{"formula": "amorphous HfO2 with 6.7 OH per nm²", "case": "reaction O-H* + Hf(NMe2)4 → O-Hf(NMe2)3* + HNMe2 (Hf(NMe2)4 = tetrakis(dimethylamido)hafnium) at a full inhibitor layer of FC6H4NH2 (bound by FC6H4NH2 + OH* → C6H5NF* + H2O; 3.3 per nm²), 1.19 nm² cell, gas at 10 Pa", "xc": "transition-state theory on ωB97M-V//r2SCAN+rVV10", "remark": "not checked against measurements; a surface atom is drawn up, over an unknown barrier; from a constrained structure, not a true saddle; one patch of a glass that a learned potential made; the inhibitors move aside, over an unknown barrier; with estimated vibrations", "k_B T² d ln k/dT for the reaction from the adsorbed state at 250 °C [eV]": 0.91, "decadic logarithm of the rate coefficient in s⁻¹ for reaction out of the adsorbed state at 250 °C": 1.2, "common logarithm of the rate coefficient for the reverse process (per second) at 250 °C": 7.2, "log10 of the probability of reaction per gas-surface collision at 250 °C": -10.0}